When trigonal GeTe in P3m1 is calculated with r2SCAN+rVV10, the electronic density of states near the Fermi level (within about 0.2 eV) is 0.119 states/eV per atom.

When monoclinic NbNi in P2₁/m is calculated with PBEsol, the electronic density of states near the Fermi level (within about 0.2 eV) is 1.085 states/eV per atom, the mean Fermi velocity ⟨v_F⟩ is 2.981 10⁵ m/s, the G_Hill is 70.11 GPa, the VRH-averaged elastic modulus E is 189.2 GPa, the Voigt-Reuss-Hill Poisson ratio ν_VRH is 0.349 and the polycrystalline longitudinal sound velocity is 5.770 km/s. Experiment gives NbNi (amorphous) a Young's modulus of 130 GPa.

When orthorhombic VW₂Si₂Ge in Cmmm is calculated with optPBE-vdW, the electronic density of states near the Fermi level (within about 0.2 eV) is 0.721 states/eV per atom.

When monoclinic PdPtEu₄ in C2/m is calculated with optB88-vdW+U+SOC, the electronic density of states near the Fermi level (within about 0.2 eV) is 0.380 states/eV per atom, the maximum atom-resolved spin moment is 6.717 Bohr magnetons and the maximum absolute local orbital moment is 0.031 Bohr magnetons.

When Au3InSnBi in R3 is calculated with HSE06, the electronic density of states near the Fermi level (within about 0.2 eV) is 0.338 states/eV per atom.

We ran PBEsol on tetragonal CoRhCaP₂ in I4̄m2 (under +1.5% shear between [110] and [001]) and found that its electronic density of states near the Fermi level (within about 0.2 eV) is 0.625 states/eV per atom, its spin polarization near the Fermi level is 13.10 %, its maximum atom-resolved spin moment is 0.450 Bohr magnetons, its E_strained − E_unstrained is 0.915 meV per atom and its shear stress is 1.354 GPa.

When AlB2-type HfB₂ in P6/mmm ((101̄0)-plane biaxial strain: +2.25%) is calculated with PBEsol, the electronic density of states near the Fermi level (within about 0.2 eV) is 0.097 states/eV per atom, the E_strained − E_unstrained is 18.82 meV per atom and the average in-plane stress (tensile positive) is 13.34 GPa.

When orthorhombic GaRuZn in Cmcm is calculated with WC, the electronic density of states near the Fermi level (within about 0.2 eV) is 0.478 states/eV per atom.

When tetragonal Al₇AgLa₂ in P4mm is calculated with vdW-DF-C09 (remark: doubtful: the average over energy may be far from the value at the Fermi level itself, and can even change the other way), the electronic density of states near the Fermi level (within about 0.2 eV) is 0.381 states/eV per atom.

When orthorhombic CuAuLaCa in Amm2 is calculated with HSE12s, the electronic density of states near the Fermi level (within about 0.2 eV) is 0.666 states/eV per atom and the mean Fermi velocity ⟨v_F⟩ is 4.081 10⁵ m/s.

When cubic Ir₇Nb in Fm3̄m (in the ZrIr₇ lattice) is calculated with HSE06, the electronic density of states near the Fermi level (within about 0.2 eV) is 0.660 states/eV per atom.

When B2 AlTi is calculated with BEEF-vdW, the electronic density of states near the Fermi level (within about 0.2 eV) is 1.160 states/eV per atom, the mean Fermi velocity ⟨v_F⟩ is 2.680 10⁵ m/s and the E − E(P4/mmm) is 140.4 meV per atom.